First-principles data

crystal & case & functional & remark & result \\
\hline
CH3CH2CH(a) → CH3CH2C(a) + H(a) on the Si-terminated (112) face of the tetragonal polymorph of MoSi2 & - & harmonic transition-state theory on r²SCAN+rVV10//rev-vdW-DF2 & the same calculation in rev-vdW-DF2 missed its lab check on barriers & log10 of the forward rate constant in s⁻¹ (200 °C) 5.6; log10 of the forward rate constant in s⁻¹ (300 °C) 6.9; log10 of the forward rate constant in s⁻¹ (400 °C) 7.8; log10 of the backward rate constant in s⁻¹ (300 °C, per site at unit coverages) 2.9 \\
dissociation step H2(a) → 2 H(a) over Ir(111) with an acac surface density of 3.1 nm⁻² & 1.61 nm² cell, acac: acetylacetonate & harmonic transition-state theory on r²SCAN+rVV10//rev-vdW-DF2 & the same calculation in rev-vdW-DF2 missed its lab check on clean surfaces' barriers; an adsorbed state may be short-lived; only a state on top of the layer, and a chemisorbed one may have been missed; it may split as it lands; the layer has a lower arrangement that the search missed; the search may have missed a lower arrangement of the layer; no saddle, as the path falls straight to the products & log10 of the forward rate constant in s⁻¹ (200 °C) 13.0; log10 of the forward rate constant in s⁻¹ (300 °C) 13.0; log10 of the forward rate constant in s⁻¹ (400 °C) 12.5 \\